Calculated properties

1. α-cristobalite SiO2(101) surface with 4.9 single silanol groups per nm², band of the antisymmetric C-H stretch of CH3 bonded to N (the lower in wavenumber of 2 such; 5 modes per cell) at the reacting site after the step Hf-O-H* + Zr(NMe2)4 → Hf-O-Zr(NMe2)3* + HNMe2 (earlier: HfCl4 binds at O-H and loses Cl as HCl, then H2O replaces the grafted group's Cl with OH, releasing HCl (three times)), 1.6 nm² cell: r2SCAN+rVV10 (remark: the product may have lower forms) average length of the bonds undergoing the stretching vibration 1.102 Å, Cartesian force constant of the bonded pair projected onto the bond axis 27.3 eV/Å²